DFT results

Q: What does r2SCAN+rVV10 give for the etch step (*Si)2SiF2 + H2O(g) → (*Si)SiF2(OH) + *SiH (H2O breaking the Si-Si back bond; once the site has reacted with 1 F2) on F-terminated Si(111) (one F per surface Si atom) (computational cell spanning 1.15 nm² in the surface plane) (remark: this method missed its lab check on barriers; a higher saddle may lie on the way; an adsorbed atom starts beneath the surface; other bonds change too; the saddle covers only a later part of the step; the saddle covers only part of the step)?
A: The reverse barrier is 1.47 eV.

Q: What does r2SCAN+rVV10 give for the ligand transfer F* + Ga(CH3)3 → CH3* + GaF(CH3)2, which hands CH3 to a top Al atom (originally bonded to 3 O and 3 F) on fluorinated α-Al2O3(0001), with 15.3 F per nm² (1.37 nm² cell) (remark: this method missed its lab check on barriers; other bonds change too)?
A: The reverse barrier (from the adsorbed products) is 0.38 eV and the overall barrier (largest rise from any state to a later one, desorption included) is 2.01 eV.

Q: What does HISS give for regular O atom near the a-HfO<sub>2</sub>/a-In<sub>2</sub>O<sub>3</sub> interface (1.7 Å into the amorphous HfO2 from interface 2, total charge +1, reaction: O-H → H on another O, sought towards the channel's middle) (remark: one path at one site in one model; the products have a lower arrangement; not checked against measurements)?
A: The reverse barrier is 0.10 eV and the reaction energy (final less initial state) is 0.06 eV.

Q: What does HSE06-D3(BJ)//r2SCAN+rVV10 give for the etch step (*Ge)(*Si)SiCl2 → the surface without it + SiCl2(g) (SiCl2 leaving; once the site has reacted with 1 HCl) on Si<sub>0.5</sub>Ge<sub>0.5</sub>(100)-2×1 capped with one Cl per dimer atom (simulation cell with a 1.22 nm² cross-section parallel to the surface) (remark: r2SCAN+rVV10 missed its lab check on barriers; a lower path may exist; includes the strain of a crowded layer; one random arrangement of the alloy; the product is barely a minimum; the saddle may be that of another motion)?
A: The reverse barrier (from the adsorbed products) is 0.02 eV.

Q: What does ωB97M-V//r2SCAN+rVV10 with a CCSD(T) cluster correction give for the etch step (*O)2SiF2 + HF(g) + H2O(g) → (*O)SiF3 + *OH + H2O(g) (HF breaking the Si-O back bond, with H2O as the proton's relay) on OH-terminated α-quartz SiO<sub>2</sub>(0001) (9.7 geminal silanols/nm²) (simulation cell with a 1.44 nm² cross-section parallel to the surface) (remark: r2SCAN+rVV10 missed its lab check on barriers; a higher saddle may lie on the way; a lower path may exist; the saddle covers only a later part of the step; the saddle covers only part of the step)?
A: The reverse barrier (from the adsorbed products) is 0.64 eV.

Task: estimate the r2SCAN result for O vacancy near the amorphous HfO<sub>2</sub>/amorphous InGaZn<sub>4</sub>O<sub>7</sub> interface (6.6 Å into the amorphous InGaZn4O7 from interface 2, total charge +1, reaction: H in the O vacancy → the vacancy + H on a nearby anion) (remark: one path at one site in one model; an end point may not be fully relaxed; the products have a lower arrangement; not checked against measurements).
Answer: reverse barrier 0.91 eV

Q: What does HISS give for V_O near the interfaces of a HfO<sub>2</sub>/SiO<sub>2</sub> bilayer on Si(001) (0.8 Å into the amorphous SiO2 from interface 3, the second interface of SiO2 with HfO2, total charge +1, reaction: H in the O vacancy → the vacancy + H on a nearby anion) (remark: one path at one site in one model; the products have a lower arrangement; not checked against measurements)?
A: The reverse barrier is 0.42 eV and the reaction energy (final less initial state) is 1.73 eV.

Task: estimate the r2SCAN+rVV10 result for the etch step *Co + *Br → CoBr(g) (the Co is an adatom, and takes Br from the terrace) on Co(0001) whose terrace holds 1.2 Br atoms per nm² (simulation cell with a 0.84 nm² cross-section parallel to the surface) (remark: not checked against measurements; the product is barely a minimum).
Answer: reverse barrier (from the adsorbed products) 0.01 eV